Simulation summary

formula	space group	system	method	remark	result	experiment
BaIrGaO6	P312	-	r²SCAN	-	unit cell dimension a 5.206 Å; c 5.630 Å	-
CmAs	Fm3̄m	(001) slab, 14.5 Å thick film	r²SCAN	-	work function 3.90 eV	-
Rb₃Li₂I₅	Immm	-	GGA-PBEsol	-	transverse elastic wave velocity in the polycrystal 1.350 km/s; θD from the mean sound velocity 134.6 K	-
FeCo₃Pd₂	P3m1	(112̄0) slab, 5.2 Å thick film	HSEsol	doubtful: it includes the strain energy of another functional's geometry	surface energy σ 1.91 J/m²	-
AsP	P3m1	Oᵢ× center, 36-atom host supercell	r2SCAN+D3(BJ)	-	average DOS within approximately ±0.4 eV of the Fermi level 0.174 states/eV per atom	-
6R-tantalum diselenide	R3m	Cr_Ta center (site 1 of 2), substitution level 1/8	HSE03	doubtful: the k-mesh, or the interpolation on it, may be too coarse	net magnetic moment of the simulation cell (spin only) 4.708 μB	-
Ba₂GeNAs	P2₁/m	(010) slab, 6.3 Å thick film	LDA	doubtful: it includes the strain energy of another functional's geometry	surface energy σ 0.66 J/m²	-
Mg2YPd	Cmcm	-	r²SCAN	-	unit cell dimension a 4.187 Å; b-axis lattice constant 10.14 Å; c 8.282 Å; ρ 4.607 g/cm3; mean nearest-neighbor separation 2.816 Å; smallest interatomic separation 2.773 Å	-
VGeO₄	I4₁md	(110) slab, 4.4 Å thick film	GGA-PBEsol	-	surface energy σ 0.96 J/m²	-
Nb₃N₂	R3̄c	(101̄1) slab, 4.3 Å thick film	GGA-PBEsol	-	work function 3.35 eV	-
Zr₂NiP₂	P6₃/mmc	(112̄0) slab, 3.7 Å thick film	GGA-PBEsol	-	average DOS within approximately ±0.2 eV of the Fermi level 0.848 states/eV per atom	-
FeIr₄Co₃	C2/m	Ni_Ir center, substitution level 1/16	r²SCAN	doubtful	unit cell dimension a 5.349 Å; b-axis lattice constant 5.351 Å; average of the 12 shortest interatomic distances from the doping site 2.582 Å	-
Zr₅Fe₄Rh	P4/mmm	(110) slab, 8.9 Å thick film	GGA-PBEsol	-	magnetic moment 0.11 μB per atom	-
FeCr₂Se₄	C2/m	(010) slab, 7.2 Å thick film	HSE06	doubtful: it includes the strain energy of another functional's geometry	surface energy σ 0.77 J/m²	-
Sn2Se3Te	Pm	Ge substituting for Sn (next to 5 Se and 1 Te), 1 in 8	rVV10	doubtful: it relaxed to a cell whose proportions differ from the given one's by over 8%	substitutional energy 0.76 eV	-
In₃GaSe₄	P1	In_Ga× center (site 1 of 2), 32-atom host supercell	B1WC	-	computed largest energy gap near the Fermi level 1.285 eV; computed occupied-unoccupied gap 1.285 eV	-
Rb₂Li₂PbO₄	C2/m	-	HISS	-	computed energy gap 3.59 eV	-
Ba₄SiGe	R3̄m	-	GGA-PBEsol	-	lowest q = 0 optical phonon frequency ν_opt (minus sign if imaginary) 46.53 cm-1	-
chalcopyrite ZnSiP2	I-42d	Ru substituting for Si, 10% Ru	HSE06	-	computed largest energy gap near the Fermi level 1.415 eV; computed occupied-unoccupied gap 1.415 eV	undoped ZnSiP2 (chalcopyrite, I-42d): band gap 2.07 eV (pseudodirect)
Sc₃As₂Te	P6₃/mmc	V_As× center, 48-atom host supercell	r2SCAN+D3(BJ)+SOC	-	average DOS within approximately ±0.4 eV of the Fermi level 0.367 states/eV per atom	-
Sr2TeBr2	R-3m	neutral H interstitial, 35-atom cell, from the pure elements	MACE-MPA-0+D3(BJ) (machine-learned potential)	-	formation enthalpy 0.46 eV	-
Sr₃Cu₄Al₂	C2/m	K_Sr center (15-fold site), substitution level 1/9	GGA-PBEsol	-	average DOS within approximately ±0.4 eV of the Fermi level 0.518 states/eV per atom	-
ScTiCu₄GaAl	P4/mmm	Ga_Al× center, relative to the pure elements, supercell of 32 atoms	r²SCAN	-	formation enthalpy 0.23 eV	-
Ti₂IrO₅	C2/m	(100) slab, 9.6 Å thick film	vdW-DF2	-	average DOS within approximately ±0.2 eV of the Fermi level 0.286 states/eV per atom; spin polarization near the Fermi level 5.80 %; maximum atom-resolved spin moment 0.085 μB	-